DFT results

Q: What does TASK give for an O DB with two Hf back bonds near the amorphous HfO2/monolayer MoS2 interface (1.4 Å into the amorphous HfO2 from interface 2) (remark: one site in one model; shallow levels aren't counted)?
A: The stable defect charge at E_F = E_V of 1L-MoS2 is 0.00 e and the q_stable (E_F = E_CBM of monolayer MoS2) is -1 e.

Task: estimate the ωB97M-V//ωB97X-D3(BJ) result for the gas-phase ion-pair formation e⁻ + Ti(NH2)2(NMe2) → Ti(NH2)2⁻ + NMe2⁺ (rearranged) + e⁻ (remark: not checked against measurements).
Answer: thermochemical threshold E_th(0 K) 8.87 eV

Task: estimate the HSE06 result for a Pb substitutional on Mg in MgO (magnesium oxide) (net spin 1 μB at charge +1 and 0 μB at charge 0).
Answer: (+/0) level relative to the valence band maximum 3.10 eV and (+/0) level's depth below the conduction band minimum 3.44 eV

Q: What does RPBE ΔSCF on r²SCAN+rVV10 geometries give for a surface Cu atom (bonded to 8 Cu, and to Si of the adsorbate; level with the adsorbate-free surface's top heavy atom; one of 2 alike) beside the adsorbed product of the step SiH2Cl2 → SiH2Cl* + Cl* on pristine Cu(100) (coverage 0.99 per nm²) (remark: its lab check passed, but had no case like this; the product may have lower forms)?
A: The Cu 2p3/2 binding energy (referenced to the Fermi level, calibrated to one measured line) is 932.85 eV and the Cu 2p3/2 binding energy shift relative to the substrate peak is 0.04 eV.

Q: What does rev-vdW-DF2 give for the reaction SiH3CH3* → CH3* + SiH3* on Co/Si-terminated CoSi(100) precovered with 6.8 CH3 per nm² (1.17 nm² cell) (remark: the layer rearranges into a higher form than its reference, and a lower one may exist)?
A: The transition-state C–Si bond length for the bond being broken is 2.72 angstrom, the ν_imag of the transition state (magnitude, slab frozen) is 92 1/cm, the net Bader charge on the adsorbate in the activated complex is -0.35 e and the zero-point vibrational energy correction to the forward reaction barrier is -0.01 eV.

Task: estimate the optB88-vdW//rev-vdW-DF2 result for RhCp/Rh(100) (1.16 nm² cell) (remark: not checked against measurements).
Answer: mean reaction energy per adsorbate for forming the adlayer from Rh(s), CH4(g) and H2(g), at 0.9 nm⁻² 4.48 eV, mean reaction energy per adsorbate for forming the adlayer from Rh(s), CH4(g) and H2(g), at 1.7 nm⁻² 4.41 eV, mean reaction energy per adsorbate for forming the adlayer from Rh(s), CH4(g) and H2(g), at 2.6 nm⁻² 4.56 eV and mean reaction energy per adsorbate for forming the adlayer from Rh(s), CH4(g) and H2(g), at 3.4 nm⁻² 4.53 eV

Task: estimate the HSE06 result for a complex of a Mg substitutional on Si and an As substitutional on Si in 4H-silicon carbide (4H polytype, charge 0, spin 1/2, on the quasi-cubic site of Si and the quasi-cubic site of Si, about C1 symmetry, nucleus: Si with 4 C at 1.85 to 1.89 Å, 1.85 Å from the atom with the most spin, the higher in isotropic coupling's size of 2 such) (remark: the isotropic part lacks core polarization).
Answer: weakest principal silicon-29 hyperfine coupling 29.7 MHz, intermediate-magnitude principal value of the ²⁹Si hyperfine tensor 29.9 MHz and silicon-29 hyperfine interaction along the principal axis of strongest coupling 31.4 MHz

Task: estimate the rev-vdW-DF2 with spin-orbit coupling result for a 6-layer stack of MoS2 in AbA BcB AbA BcB CaC AbA stacking (sites lettered from the bottom, anions in capitals) (remark: not checked against measurements).
Answer: share of the CBM partial charge density in layer 5 from the bottom 6 % and share of the CBM partial charge density in layer 6 from the bottom 1 %